Calculated properties

| formula | space group | functional | remark | Lu s-state weight in the summed PDOS at E$_{F}$ [%] | Lu p-orbital share of the PDOS at E$_{F}$ [%] | PDOS_Lu-d(E$_{F}$)/ΣPDOS(E$_{F}$) [%] | Al s-state weight in the summed PDOS at E$_{F}$ [%] | Al p-orbital share of the PDOS at E$_{F}$ [%] | PDOS_Al-d(E$_{F}$)/ΣPDOS(E$_{F}$) [%] |
|---|---|---|---|---|---|---|---|---|---|
| LuAlSi | Cmcm, #63 | DFT-r2SCAN | not checked against measurements | 1 | 1 | 48 | 6 | 11 | 2 |